Ga-doped m-ZrO2 (P21/c), 12.5 cat% Ga, with 3.12% compensating O vacancies, Zr28Ga4O62 SQS supercell, one configuration, matched to the polar phase's (111) plane at 0% biaxial strain, own lowest-energy orientation
functional: r2SCAN+rVV10
remark: the monoclinic phase is strongly distorted
average QTAIM atomic charge of Ga: 1.99 e
average QTAIM atomic charge of Zr: 2.68 e
average QTAIM atomic charge of O: -1.34 e

TMS-functionalized amorphous SiO2 with 2.1 O-TMS groups/nm² and 2.1 OH groups/nm², etch step (*O)3Si(OH) + HF(g) + NH3(g) → (*O)2SiF(OH) + *OH + NH3(g) (HF breaking the Si-O back bond, with NH3 as the proton's relay), initial coordination shell of the reacting Si: 4 O at 1.60, 1.61, 1.62 and 1.65 Å, scissile bond 1.61 Å, supercell area 1.45 nm²
functional: r2SCAN+rVV10
remark: this method missed its lab check on barriers; a lower path may exist; a proton is already shared or passed in the adsorbed state; one patch of a glass that a learned potential made; one site of one small amorphous model
activation barrier relative to the adsorbed reactants: 1.64 eV

Si(100)-(2×1), with one H on each dimer atom, one impact of a neutral 50 eV Ar atom, incident along the normal, on a line that passes 0.35 Å from H 1.4 Å above the top and 0.28 Å from Si at the top, slab at 0 K, depths below the host's highest atom, negative above it
functional: r2SCAN molecular dynamics
remark: one trajectory, not a mean
lattice kinetic energy of the slab at time 23.9 fs: 15.67 eV
lattice kinetic energy of the slab at time 34.4 fs: 37.65 eV
lattice kinetic energy of the slab at time 97.6 fs: 13.95 eV
lattice kinetic energy of the slab at time 192.2 fs: 12.55 eV
lattice kinetic energy of the slab at time 242.8 fs: 12.04 eV
lattice kinetic energy of the slab at time 311 fs: 8.84 eV

a-In–Ga–Zn–O with cation ratio In:Ga:Zn = 4:1:1, O atom (bonded to 1 In and 3 Ga at 1.91 to 2.16 Å), no defects, quench #7
functional: r2SCAN with semicore states
remark: such values missed their lab check; a learned potential made the glass
oxygen-17 quadrupolar coupling C_Q: -3.05 MHz